Calculated properties

## InGaZnO4 in the amorphous state, O atom (of a hydroxyl; neighbours Ga at 2.09 Å (which has 5 O), In at 2.11 Å (5 O), Zn at 2.23 Å (5 O); H at 0.991 Å; 0.99 Å from the defect) at interstitial H (charge +1; as a hydroxyl; nearest metals In at 2.5 Å, Ga at 2.6 Å, Ga at 2.7 Å, Zn at 2.7 Å and In at 3.0 Å)
LAK with a full core hole on r2SCAN geometries results
remark: such values missed their lab check; a learned potential made the glass
ΔE_onset (O K-edge XAS, relative to the same atom without the defect): 2.01 eV
centre-of-gravity shift of the O K-edge absorption spectrum with respect to the same atom in the defect-free cell: 0.85 eV